Computed values

NH2NH* → NHNH* + H* on the Mo/N-terminated β-Mo2N(001) surface was studied in r2SCAN+rVV10//rev-vdW-DF2 (remark: not checked against measurements), where its reaction energy with each species adsorbed separately equals -0.69 eV.
Within r2SCAN+rVV10//rev-vdW-DF2, solid Al(C5H7O3)3 (C5H7O3 has SMILES COC(=O)C=C(C)[O-]) (molecular solid, space group: P-1, formula units per primitive cell: 2) (remark: the same calculation in rev-vdW-DF2 missed its lab check on differences between like compounds; melting and decomposition are ignored; a very soft mode may overstate the entropy and pressure) is found to have a log10 VP (Pa, 25 °C) of -4.8, a log10 VP (Pa, 75 °C) of -1.1, a log10 VP (Pa, 125 °C) of 1.6, a log10 VP (Pa, 175 °C) of 3.7 and a sublimation temperature at 1 Torr vapor pressure of 410 K.
Within HSE06 on r2SCAN+rVV10 geometries, t-phase (P42/nmc) ZrO2 with Gd and Ge dopants on 6.25% and 3.12% of the cation sites and compensating vacancies on 1.56% of the O sublattice (σ = 0, single SQS configuration, Zr29Gd2GeO63) (remark: not checked against measurements; 4f levels left out) is found to have an E_HOMO − E_HOMO(polar Pca2_1 phase), anion-aligned of -0.17 eV and a CBM relative to the polar Pca21 phase's CBM, anion-aligned of 0.31 eV.
Within r2SCAN ΔSCF on r2SCAN+rVV10 geometries, a C atom (bonded to O and 2 C; one of 2 alike) of intact adsorbed acetylacetone (enol) on bare GaAs(110) (coverage 0.74 per nm²) (remark: its lab check passed, but had no case like this; less sure, as electrons probably drifted into a level that the hole pulls down) is found to have a C 1s binding energy (referenced to the vacuum level of the adsorbate-free surface, calibrated to one measured line) of 291.89 eV.
An ordered monolayer of the carboxylic acid C13H26O2 (R-COOH → RCOO* + ½ H2, R = dodecyl) on bare (0001)-oriented ruthenium surface (surface density 4.54 molecules per nm², 2 in each cell) was studied in BEEF-vdW on rev-vdW-DF2 geometries (remark: not checked against measurements), where its reaction energy per molecule relative to the uncoated surface and gas-phase molecules (negative = favorable) equals -1.78 eV and its bare-surface work function Φ0 equals 5.23 eV.
Within r²SCAN, an O atom (bonded to 4 Zn; 2.35 Å from the defect) at an O vacancy (charge +2; the missing O was bonded to 4 Zn; nearest metals Zn at 2.0 Å, Zn at 2.4 Å, Zn at 2.4 Å, Zn at 2.5 Å and Zn at 3.2 Å) in a-InZnO (In:Zn = 1:5) (remark: such values missed their lab check; a learned potential made the glass; includes a lasting rearrangement of the glass; the sign means little, as η is near 1) is found to have a ¹⁷O C_Q of -2.81 MHz and a quadrupolar asymmetry of 0.91.
Within B2GP-PLYP-D3(BJ)//ωB97X-D3(BJ), the gas-phase dissociation thd → (CH3)3CC(O)CHCO + tBu (parent molecule: the neutral radical of the 2,2,6,6-tetramethyl-3,5-heptanedionato ligand) (remark: not checked against measurements) is found to have a D_0 of 0.74 eV.
Within rev-vdW-DF2, an ordered monolayer of the carboxylic acid C11H5F17O2 (R-COOH → RCOO* + ½ H2, R = 1H,1H,2H,2H-perfluorodecyl) on bare Cu(100) (3.16 molecules per nm², 1 per cell) is found to have a number of gauche defects in the chains of 1 per cell, a mean molecule–substrate bond count of 3 per molecule and an average length of the bonds between the molecule's oxygen and surface copper of 2.08 Å.
Within r2SCAN+rVV10, a free-standing (110) film of 8 cation layers cut from monoclinic (P21/c) HfO2 (bare) (remark: not checked against measurements) is found to have a cation-plane spacing d(1–2), numbered from the outermost plane, mean of top and bottom of 1.256 Å, a cation-plane spacing d(2–3), numbered from the outermost plane, mean of top and bottom of 2.255 Å, a cation-plane spacing d(3–4), numbered from the outermost plane, mean of top and bottom of 1.426 Å and a cation-plane spacing d(4–5), numbered from the outermost plane, mean of top and bottom of 2.163 Å.
Within r²SCAN, an O atom (bonded to 4 In; 3.41 Å from the defect) at an O vacancy holding two H (charge +2; as one H on metal and a hydroxyl; the missing O was bonded to 2 In, 1 Ga and 1 Zn; nearest metals Zn at 1.9 Å, In at 2.2 Å, Ga at 2.4 Å, In at 2.6 Å and Zn at 3.2 Å) in amorphous 2:1:2 indium-gallium-zinc oxide (remark: not checked against measurements; a learned potential made the glass; without the cell's charged background, about 0.2 eV higher per unit of positive charge; with the core hole its sign may differ) is found to have an initial-state O 1s binding energy relative to the average for oxygen in the defect-free film of 0.69 eV and an initial-state O 1s core-level binding energy shift relative to the same atom in the defect-free structure of 0.02 eV.
the first-order saddle point on the gas-phase potential energy surface for Si(OCH3)3(CH2CH2CH3) + cyclo[OSiH2OSiH2OSiH2OSiH2] → Si(OCH3)2(CH2CH2CH3)(OSiH2OSiH2OSiH2OSiH2OCH3) (singlet path; second reactant: a molecular model of a siloxane ring of four Si; surface modeled: silica) was studied in ωB97X-D3(BJ), where its Si-O distance (shorter breaking bond) equals 1.93 Å, its Si-O Mayer bond order (shorter breaking bond) equals 0.57, its Si-O distance (longer breaking bond) equals 2.02 Å, its Si-O Mayer bond order (longer breaking bond) equals 0.48, its Si-O distance (shorter forming bond) equals 1.74 Å and its Si-O Mayer bond order (shorter forming bond) equals 0.82.
Within r2SCAN on r2SCAN+rVV10 geometries, a surface Zr atom (bonded to 6 O, and to Cl of the adsorbate; 1.6 Å below the adsorbate-free surface's top heavy atom) beside reacted Cl2 (split into Cl (on Zr) and ClHO (with OH from the slab, on Zr)) on hydroxylated m-ZrO2(-111) at a bridging OH coverage of 4.5 nm⁻² (0.75 nm⁻² coverage) (remark: other products may be lower) is found to have a Bader charge on Zr in the ground state of 2.63 e and a Bader charge of Zr with the core hole (hole charge included) of 2.68 e.
MoH* on Si-terminated Mo3Si(110) was studied in optB88-vdW//rev-vdW-DF2 (remark: the same calculation in rev-vdW-DF2 missed its lab check), where its E_form (ref. Mo(s), H2(g)) equals 0.80 eV.
copper substituted for one titanium atom lying 1.3 Å beneath the aluminum-terminated (110) surface of gamma TiAl (indices given with respect to the four-atom unit cell) was studied in r2SCAN+rVV10 on rescaled rev-vdW-DF2 geometries (remark: the same calculation in rev-vdW-DF2 missed its lab check on pure metals; the slab may have a lower magnetic state), where its substitution energy of Cu for Ti relative to bulk Cu and bulk Ti equals 0.73 eV and its E_seg (vs. equivalent site 4.2 Å deep, negative when this site is preferred) equals 0.07 eV.
heavily Ge-doped GaN (P6₃mc) at a doping level of 9.2×10²⁰ cm⁻³ (2.08% of Ga replaced) (neutral dopants in a periodic supercell, undoped r2SCAN lattice parameters, without SOC) was studied in r²SCAN (remark: not checked against measurements), where its Fermi-surface band velocity as a fraction of the undoped band's, corrected for folding by the dopant superlattice equals 1, its fraction of spectral weight remaining in the unfolded band at the Fermi surface (FS) equals 97 %, its fraction of the band's weight on germanium at the Fermi surface equals 2.1 % and its host band weight on the substitution site before doping (at the Fermi surface) equals 0.7 %.
An O atom (bonded to 2 Ga and 1 Zn; 3.24 Å from the defect) at an O vacancy holding one H (charge +1; as H on metal; the missing O was bonded to 1 In, 1 Ga and 2 Zn; nearest metals Ga at 1.9 Å, In at 2.3 Å, Zn at 2.6 Å, Zn at 3.1 Å and In at 3.6 Å) in amorphous form of InGaZnO4 was studied in r²SCAN (remark: not checked against measurements; a learned potential made the glass; includes a lasting rearrangement of the glass; without the cell's charged background, about 0.2 eV higher per unit of positive charge; with the core hole its sign may differ), where its initial-state O 1s binding energy relative to the average for oxygen in the defect-free film equals -0.31 eV and its initial-state O 1s core-level binding energy shift relative to the same atom in the defect-free structure equals -0.29 eV.